DFT results

## hydroxylated wurtzite ZnO(0001), with 5.6 bridging OH per nm², surface O atom (bonded to 2 H and Zn; donating an H bond to I, donating an H bond to O; 0.6 Å above the adsorbate-free surface's top heavy atom) beside reacted SiH2I2 (split into SiH2 (on O) and 2 × I (on Zn)), coverage 0.92 per nm²
r²SCAN ΔSCF on r²SCAN+rVV10 geometries results
remark: its lab check passed, but had no case like this; the slab has an unscreened polarization field; other products may be lower
core-hole screening contribution to the O 1s BE shift relative to the substrate signal: 1.86 eV